diamond cubic Si (Fd-3m, #227), nearest-neighbor Al_{Si}–V_{Si} pair, charge -1, spin 1, about D3d symmetry, nucleus: Si with 4 Si at 2.36 to 2.39 Å, 4.0 Å from the atom with the most spin, mean of 6 alike / HSE (remark: the ground state is unsure; the isotropic part lacks core polarization) / ²⁹Si Fermi contact term: -3.38 MHz / anisotropic part b of the silicon-29 hyperfine interaction (where A∥ = a + 2b): -0.90 MHz